Computed values

crystal; system; method; P–S distance [Å]
gaseous P(SH)⁻; doublet, anion of: (sulfanyl)phosphorus; ωB97X-D3(BJ); 2.099
gaseous PS⁻; triplet, anion of: phosphorus monosulfide; ωB97X-D3(BJ); 1.985